With a collision-limit estimate on r2SCAN-D4//PBE0-D3(BJ), we obtain for the gas-phase reaction V(NtBu)F3 → V(NtBu)F2 + F (remark: not checked against measurements) an upper limit of log10 k∞ (k∞ in s⁻¹) at 200 °C of -39.7, an upper limit of log10 k∞ (k∞ in s⁻¹) at 300 °C of -29.6 and an upper limit of log10 k∞ (k∞ in s⁻¹) at 400 °C of -22.5.
With r2SCAN+rVV10 with PBEsol's Born charges and ε∞, we obtain for perovskite-phase CaTiO₃ with Sn occupying 7 of the Ti sites in 8 formula units (single stress-free SQS, space group P1̄, pseudocubic axes a ≤ b ≤ c, single-domain response at 0 K and constant strain) (remark: not checked against measurements; r2SCAN+rVV10 overestimates undoped CaTiO3's permittivity) an a-axis large-signal dielectric constant κ for a ±1 MV/cm field swing of 24.0, a change in a-axis polarization from 0 to 1 MV/cm of 2.04 μC/cm² and a dielectric energy density under a field of 1 MV/cm applied along a of 1.02 J/cm³.
Calculations on an O atom (neighbours Ga at 1.81 Å (which has 4 O), Zn at 1.92 Å (4 O), In at 2.11 Å (5 O); 2.8 Å from the defect) at an O vacancy (charge 0; the missing O was bonded to 2 In, 1 Ga and 1 Zn; nearest metals Ga at 1.8 Å, In at 2.1 Å, In at 2.1 Å, Zn at 2.5 Å and Ga at 3.5 Å) in amorphous In-Ga-Zn oxide (In:Ga:Zn = 5:1:3) with r2SCAN with a full core hole (remark: such values missed their lab check; a learned potential made the glass) yield a ΔE_onset (O K-edge XAS, relative to the same atom without the defect) of -0.68 eV and a shift in the center of gravity of the O K-edge absorption relative to the same atom without the defect of 0.08 eV.
Calculations on the reaction O-H* + Hf(MeCp)2Me2 → O-Hf(MeCp)2Me* + CH4 (Hf(MeCp)2Me2 = dimethylbis(methylcyclopentadienyl)hafnium) on amorphous Al₂O₃ surface bearing 7.2 OH groups per nm² (2.22 nm² periodic slab, gas held at 10 Pa) with transition-state theory on optB88-vdW//r2SCAN+rVV10 (remark: not checked against measurements; one patch of a glass that a learned potential made; the slab has a lower form) yield an E_a,des of the gaseous product at 250 °C (Arrhenius) of 0.18 eV and a log10 of the desorption rate constant of the gaseous product in s⁻¹ at 250 °C of 11.9.
With ωB97X-D3(BJ), we obtain for the association complex formed by MoO₂I₂ and AlCl₃ in the gas phase before they exchange ligands to yield MoO₂ClI and AlCl₂I (spin multiplicity 1) a r(Mo–I) of the scissile bond of 2.55 Å, a Mo–I Mayer BO (bond cleaved in the reaction) of 1.29, a r(Al–Cl) of the scissile bond of 2.17 Å, an Al–Cl Mayer BO (bond cleaved in the reaction) of 0.84, a d(Mo–Cl) for the bond formed by the reaction of 2.86 Å and a MBO of the Mo–Cl bond that forms in the reaction of 0.38.
Calculations on Ge-Si cleavage by aqueous HF/CH3COOH in a Ge(SiH₃)(OH)₂-SiH₃ cluster representing SiGe (extra explicit H2O: 3, etchant: 1 mol/L, preassociated, mechanism: associative) with ωB97M-V/SMD//B3LYP-D4 (remark: this method missed its lab check) yield an E_elec(RC) rel. to isolated reactants of -41.1 kJ/mol, a ΔE_el(separated reactants → TS1, Ge–F formation + 2 H transfers) of 8.0 kJ/mol, a ΔE_elec of the intermediate (adduct) vs. separated reactants of -19.0 kJ/mol, a ΔE(TS2, Ge–Si cleavage + H transfer) vs. separated reactants of 85.1 kJ/mol and an electronic energy of the exit-channel complex relative to the separated-reactant asymptote of -75.2 kJ/mol.
With RPBE ΔSCF on r2SCAN+rVV10 geometries, we obtain for an In atom (bonded to 2 C and Cl) of gaseous chlorodimethylindium (InMe2Cl) (isolated molecule) (remark: its lab check passed, but lacked some of these elements) an In 3d5/2 core-level shift vs. In bonded to 3 C in gas-phase TMIn of 0.94 eV.
Calculations on an O atom (bonded to 1 In and 3 Zn; 3.02 Å from the defect) at interstitial H (charge -1; as a hydroxyl; nearest metals Zn at 2.5 Å, In at 2.6 Å, Zn at 2.6 Å, Zn at 2.9 Å and Zn at 3.0 Å) in amorphous 1:1:2 indium-gallium-zinc oxide with r2SCAN (remark: not checked against measurements; a learned potential made the glass; it may ionize in a larger cell; metals trap two of the electrons, and in HSE06 such forms are almost never as stable as charge +1; includes a lasting rearrangement of the glass; without the cell's charged background, about 0.2 eV higher per unit of positive charge; with the core hole its sign may differ) yield an O 1s XPS binding energy shift (initial-state approximation) referenced to the mean of all O sites in the defect-free film of -0.34 eV and an O 1s binding energy shift in the initial-state approximation, relative to the same atom without the defect of -0.22 eV.
Calculations on V_O in a-In-Ga-Zn-O (In:Ga:Zn = 1:4:1) (O coordination 1 In + 2 Ga, mean of 7 sites) with HSE06 (remark: a learned potential made the glass; not checked against measurements; the RPA puts such levels lower in energy; some of its traps are shallow in r2SCAN, and may ionise in a larger cell) yield a charge-state transition level (+2/0) under the CBM of 0.12 eV, an energy separation E_C − E_T for the +2/0 transition, each charge state having made any downhill hop of 0.09 eV and an E_CBM − E(+2/0) with both charge states at the same site of 0.24 eV.
With rev-vdW-DF2, we obtain for a bilayer of GaSe-type In2SSe (S-In-In-Se from the bottom) on InSe in AbbA CaaC stacking (sites lettered from the bottom, anions in capitals, strained to a common lattice) (remark: not checked against measurements; sensitive to the choice of valence shells) a relative energy with respect to AbbA BccB stacking of 1.86 meV per unit cell and a d_int (distance between the layers' facing atomic planes) of 2.969 Å.
With rev-vdW-DF2, we obtain for RuOF2 adsorbed on Ru(0001) (remark: this method missed its lab check on binding energies; some starts fell apart, so it may be short-lived) a ΔG_ads (harmonic approximation, 200 °C, 10 Pa) of -2.84 eV, a ΔG_ads (harmonic approximation, 300 °C, 10 Pa) of -2.56 eV and a ΔG_ads (harmonic approximation, 400 °C, 10 Pa) of -2.28 eV.
Calculations on gaseous ZrCl3(NCO) with PBE0-D3(BJ) yield a dipole moment of the molecule, μ of 0.19 D, an E(HOMO) of -9.39 eV, a calculated E_LUMO − E_HOMO of 6.72 eV, a zero-point vibrational energy of 44.7 kJ/mol, a standard entropy S° at 298 K of 410 J/(mol K) and a harmonic wavenumber of the strongest infrared band of 2347 cm⁻¹.
With r2SCAN, we obtain for the recoil ejection of F from the surface of fluorine-modified silicon (100) (starting surface: clean, p(2×2) asymmetric dimers, amount added: 1.7 atoms/nm²) (fluorine at the very top of the slab, attached through 1 F–Si bond, recoiling perpendicularly outward, 0 K, 1.18 nm² cell) (remark: this method missed its lab check on differences between elements' cohesive energies) an energy to remove a neutral F atom to infinity without relaxation of 5.74 eV.
With PBEsol, we obtain for In,Nb-codoped polar orthorhombic ZrO₂ (Pca2₁) with 6.25% In and 6.25% Nb on the cation sites (all stresses relaxed to zero, one SQS model Zr₂₈In₂Nb₂O₆₄, homogeneous (not domain-wall) switching with polar and spacer layers swapped) (remark: not checked against measurements) an energy of the switched state relative to the initial state, with the dopant sites unchanged of 1.5 meV per formula unit and a spontaneous polarisation along c, taken as half the switched charge of 54.3 μC/cm².
Calculations on Hf-doped Sr₂TiO₄ (Ruddlesden-Popper phase, 2 Ti replaced per 4 formula units) (lowest arrangement found, stress-free, space group P21/c, the ideal Ruddlesden-Popper cell's axes a ≤ b) with PBEsol (remark: not checked against measurements) yield an a-axis length of 3.989 Å, a b-axis length of 3.989 Å, a length of lattice vector c of 12.499 Å, a volume per f.u. of 99.47 Å³ and an average bond angle at anions shared by neighboring octahedra of 173.9 deg.
Calculations on the etch step (*NH)(*O)2SiF + HF(g) + HF(g) → (*O)2SiF2···*NH2 + HF(g) (HF adding across the Si-N back bond, with a second HF as the proton's relay; NH in place of one of the site's O neighbours) on hydroxylated (101) surface of α-cristobalite SiO₂ with 4.9 single silanol groups nm⁻² (1.63 nm² surface cell) with r2SCAN+rVV10 yield a difference in zero-point energy between the transition state and the adsorbed state (TS minus adsorbed) of 0.01 eV, a zero-point vibrational energy correction to the TS energy, with separated reactants as the zero of energy of 0.17 eV, a zero-point vibrational energy correction to the coadsorption energy of both reactants before reaction of 0.16 eV and a ZPE correction to the reaction energy (separated reactants → separated products) of 0.16 eV.
With HSE06, we obtain for Sb on Ga's site in zinc-blende GaAs [F-43m] a most positive thermodynamically stable charge state of 2 e and a lowest thermodynamically stable charge state of 0.00 e.
With HSE06, we obtain for Se-site CO substitutional in a freestanding trigonal-prismatic (2H) WSe₂ monolayer (remark: such values missed their lab check) a charge-state transition level (-1/-2) referenced to the VBM of 2.43 eV, a charge-state transition level (-1/-2) under the CBM of -0.35 eV and a charge-state transition energy E(-1/-2) on the absolute vacuum scale of -3.05 eV.
Calculations on the H-transfer step from adsorbed CH₃CH₂I to the Mo(110) surface, CH₃CH₂I* → CH₂CH₂I* + H* with harmonic transition-state theory on r2SCAN+rVV10//rev-vdW-DF2 (remark: the same calculation in rev-vdW-DF2 missed its lab check on barriers; the path may rise further; only an estimate, as no saddle converged; further bonds break past the saddle) yield a log10 k_f(200 °C) in s⁻¹ of 10.5, a log10 k_f(300 °C) in s⁻¹ of 10.7, a log10 k_f(400 °C) in s⁻¹ of 11.0 and a log10 of the reactive sticking coefficient at 300 °C of 0.0.
Calculations on SiMe3(NMe2) adsorbed on TiN(111), with a full layer of NH in the places of the next N (coverage 1.08 per nm², intact) with vdW-DF2 (remark: not checked against measurements; an idealized termination) yield an adsorption energy (negative if bound) of -0.60 eV.
With CCSD(T)//PBE0-D3(BJ), we obtain for the gas-phase reaction SiH3OCH(CH2N(CH3)2)(CH3) → CH3N(CH3)CH2C(CH3)O + SiH4 (remark: not checked against measurements) a ΔH_298K of reaction of 148.2 kJ/mol.
Calculations on the gas-phase reaction Hf(MeCp)2Me(OMe) → Hf(MeCp)2HMe + HCHO with transition-state theory on ωB97M(2)//PBE0-D3(BJ) (remark: not checked against measurements) yield a log10 of the first-order rate coefficient at the high-pressure limit, in s⁻¹, at 200 °C of -14.1, a log10 of the first-order rate coefficient at the high-pressure limit, in s⁻¹, at 300 °C of -9.4 and a log10 of the first-order rate coefficient at the high-pressure limit, in s⁻¹, at 400 °C of -6.1.
With PBEsol, we obtain for a cluster of 4 Au atoms on graphene (lowest-energy isomer identified, without surface reaction) (remark: the same calculation in r2SCAN+rVV10 missed its lab check; a cluster changed between flat and heaped in this method) a binding energy per atom relative to isolated adatoms (positive = bound) of 1.61 eV, a single-atom removal energy, referenced to an isolated adatom on the surface of 2.45 eV, an excess energy per atom relative to the bulk metal of 1.72 eV, a cohesive energy per atom of the adsorbed cluster, including its bonding to the surface, vs. free atoms (positive = bound) of 2.02 eV and an E_frag (2 + 2 atoms, fragments adsorbed) of 1.09 eV.
With r2SCAN+rVV10, we obtain for tricarbonyl(trimethylenemethane)ruthenium adsorbed on a full inhibitor layer of benzenethiol (bound by PhSH → C6H5S* + ½ H2; 5.4 per nm²), less one molecule per cell, on Cu(111) (clean surface) (1.48 nm² supercell) (remark: not checked against measurements) an energy of molecular adsorption, with negative values meaning bound of -0.44 eV.
With r2SCAN on r2SCAN+rVV10 geometries, we obtain for an N atom (bonded to 2 C and Hf; one of 2 alike) of intact adsorbed Hf(NMe2)4 on surface-fluorinated (1̄11)-oriented monoclinic HfO₂ (fluorine areal density 18.3 nm⁻²) (adsorption density 0.76 nm⁻²) (remark: the surface is metastable, as it has a lower form; a bond of the surface opens) a Bader effective charge of nitrogen in the ground state of -1.30 e, a Bader charge on N in the core-hole state, including the charge of the hole of -1.19 e, a change in adsorbate Bader electron population from the ground state to the core-hole state (overestimates electron transfer) of 0.13 and a peak-to-peak variation of the initial-state nitrogen 1s shift among like atoms of 0.26 eV.
With r2SCAN ΔSCF, we obtain for a W atom (bonded to 1 O at 2.09 Å and 10 W at 2.73 to 3.23 Å; bonded to the added O; 3.1 Å into the electrode from the electrode's outer plane that the polarization points towards) at interstitial O (3.0 Å into the electrode from the electrode's outer plane that the polarization points towards) in a stack of W(001)/orthorhombic Hf₀.₅Zr₀.₅O₂/W(001) stack with 6.0 extra O atoms per nm² (remark: atoms' shifts narrowly missed their lab check; one small model of the interface; the stack has a lower, rebuilt form) a defect-induced shift in the W 4f binding energy of the same atom of 0.31 eV.
Calculations on W on In's site next to a vacancy of Ga in InGaZnO4 [P2/m] (Ga and Zn ordered in rows, charge +2, spin 1, on the In site with 6 O at a mean 2.19 Å, about C1 symmetry, nucleus: W with 7 O at 1.79 to 2.44 Å, part of the defect, 4.5 Å from the atom with the most spin) with DD-PBE0 on HSE06 geometries (remark: transition-metal guests' couplings missed their lab check; the isotropic part lacks core polarization) yield an axial hyperfine parameter b for ¹⁸³W (with A∥ = a + 2b) of 0.03 MHz.
Calculations on thermal ALD of iridium films on Ir(111) from IrCl(CO)₃, with H₂O₂ as the second reactant (doses: 10 Pa for 2 s then 100 Pa for 10 s, with 5 s purges) with a mean-field microkinetic model on optB88-vdW//rev-vdW-DF2 (worse than guessing on published processes) (remark: this model missed its lab check; the model has no sink for the precursor's carbon, so any that stays limits growth; self-limited growth; growth may be false, as it's under a layer whose volatility is assumed) yield a net Ir growth per cycle at 200 °C of 3.5 atoms/nm².
Calculations on the dipolar dissociation (DD) channel e⁻ + SOF₄ → F⁻ + [SOF₃]⁺ + e⁻ (gas phase) with B2GP-PLYP-D3(BJ)//ωB97X-D3(BJ) (remark: not checked against measurements) yield an E_th (thermochemical, 0 K) of 8.90 eV.
Calculations on Zr₅CuSb₃ [P6₃/mcm] (r2SCAN-relaxed structure) with r2SCAN yield an average Fermi velocity of 4.03 ×10⁵ m/s.
Calculations on an oxygen divacancy (V_O–V_O) in cubic Y₂O₃ [Ia3̄] (charge +1, spin 1/2, about C2 symmetry, nucleus: O with 4 Y at 2.18 to 2.35 Å, 5.45 Å from the atom with the most spin, mean of 2 alike) with r2SCAN on HSE06 geometries yield an eQV_zz/h at the ¹⁷O nucleus of -0.81 MHz and a spin density integrated over the atom's Voronoi cell of 0.007 electrons.
Calculations on the gas-phase reaction AlH2(CH3) → AlH(CH2) + H2 with CCSD(T)//PBE0-D3(BJ) (remark: the same calculation in ωB97M-V missed its lab check on main-group barriers) yield a single-step activation enthalpy at 298 K of 286.9 kJ/mol.